DFT results

* YRu<sub>3</sub>AlSb (space group P-6m2): HSEsol (remark: doubtful) N(E) within ~0.2 eV of E<sub>F</sub> 0.496 states/eV per atom
* HfNiGeSi (space group P4/nmm): PBEsol enthalpy of formation -0.68 eV per atom
* Sc<sub>4</sub>CP<sub>2</sub> (space group I4/mmm): PBEsol enthalpy of formation -1.02 eV per atom
* beta-tridymite SiO<sub>2</sub>, +0.75% shear deformation between [11-20] and [0001]: HSE06 ⟨d<sub>NN</sub>⟩ 1.601 Å, d<sub>min</sub>(O–first shell) 1.600 Å, maximum first-shell O–neighbour separation r<sub>max</sub> 1.602 Å
* SrHOCl (space group P6<sub>3</sub>mc), +2.25% equibiaxial strain in (11-20): HSE06 CBM effective mass 0.42 m₀
* InAlBP<sub>3</sub> (space group Imm2): r2SCAN CBM effective mass 0.40 m₀
* Hf<sub>2</sub>MnSe<sub>3</sub>S<sub>3</sub> (space group Cm): r2SCAN+rVV10 largest on-site spin moment 3.390 μB
* ScO<sub>2</sub> (space group C2/m), (001) biaxial strain, ε<sub>∥</sub> = +2.4%, ε<sub>⊥</sub> = 0: PBEsol harmonic mean of the directional hole effective masses 1.811 m₀, ⟨σ<sub>∥</sub>⟩ (tension positive) 9.383 GPa
* CaYAg2Ga4 (space group Amm2): r2SCAN N(E) within ~0.2 eV of E<sub>F</sub> 0.298 states/eV per atom
* GeCl3 (space group R-3), at 4 GPa: rev-vdW-DF2 calculated band gap 3.19 eV
* Ca4AgAu2Bi (space group R-3m): SOGGA11 (remark: doubtful: it includes the strain energy of another functional's geometry) enthalpy of formation -0.62 eV per atom
* K<sub>3</sub>TeO<sub>3</sub>F<sub>3</sub> (space group R3), -3% equibiaxial strain in (0001): HSE06 calculated direct gap E<sub>g</sub>,dir 4.801 eV, ΔE vs. the undeformed cell 7.364 meV per atom, ⟨σ<sub>∥</sub>⟩ (tension positive) -2.131 GPa
* Hf<sub>2</sub>AlN (space group R-3m): r2SCAN enthalpy of formation -1.15 eV per atom
* chalcopyrite CuAlS<sub>2</sub>, -0.5% equibiaxial strain in (001): r2SCAN CBM effective mass 0.30 m₀ [expt.: unstrained CuAlS2 (I-42d): electron mass = 0.12 m_e (single crystal, exciton reflectivity analysis)]
* Mo3VS8 (space group P-6m2): HSE06+D3(BJ) largest on-site spin moment 1.109 μB
* Sn<sub>2</sub>SiGeO<sub>8</sub> (space group I-4m2): EV93 harmonic mean of the directional hole effective masses 2.878 m₀